DFT results

## Ag3SbS4 in Pmn21, holes
r²SCAN with spin–orbit coupling results
remark: The undoped crystal's own electrons and holes change the coefficient by 10 μV/K or more up to 10¹⁸ per cm³ at 600 K and up to 10¹⁹ at 900 K, and the second set's often at heavier doping and lower temperature too. Those values, of which some even have their sign reversed, hang on the gap, and on giving electrons and holes the same relaxation time. r2SCAN usually makes a gap too narrow. HSE06 gives these bands a gap of 1.20 eV
highest power factor over relaxation time (with a coefficient of at least 100 microvolt per K, 300 K): 9.0 ×10¹⁰ W/(m K² s)